{"formula": "NbTi2SiC4", "sg": "P3m1", "xc": "WC", "near-Fermi-level density of states (DOS, window half-width ≈ 0.2 eV) [states/eV per atom]": 0.459}
{"formula": "Sc2TiO5", "sg": "Cmc21", "case": "Ca substituting for Sc (site 1 of 2), 1 in 12", "xc": "HSE06", "remark": "doubtful: it includes the strain energy of another functional's geometry", "substitution energy [eV]": 4.83}
{"formula": "rhombohedral Pt2HfS6", "sg": "No. 148", "case": "substitutional Zr on the Hf site (ZrHf), 1-in-4 replacement", "xc": "r2SCAN+D3(BJ)", "lattice constant a [angstrom]": 6.060, "lattice parameter c [angstrom]": 17.29, "avg. dopant–NN distance (6 neighbors) [angstrom]": 2.566, "relative change in volume per atom [%]": 0.054}
{"formula": "fluorite-type Al2Pt", "sg": "No. 225", "case": "substitutional Ti on the Pt site (TiPt), 1-in-8 replacement", "xc": "r2SCAN", "substitution energy [eV]": 4.95}
{"formula": "monoclinic MnAgO4(010) slab", "sg": "No. 14", "case": "4.2 Å thick layer", "xc": "PBEsol", "surface energy per unit area [J m-2]": 0.17}
{"formula": "monoclinic In2Cu2Sb(110) slab", "sg": "No. 12", "case": "10.5 Å thick layer", "xc": "HSE06", "near-Fermi-level density of states (DOS, window half-width ≈ 0.2 eV) [states/eV per atom]": 0.241}
{"formula": "tetragonal CuSmSb2(100) slab", "sg": "No. 129", "case": "4.3 Å thick layer", "xc": "PBEsol", "surface energy per unit area [J m-2]": 0.75}
{"formula": "orthorhombic HgCaSrAs2", "sg": "No. 36", "xc": "PBEsol+D3", "remark": "doubtful: the gap is so narrow that the bands may be inverted", "electron effective mass m* [mₑ]": 0.05}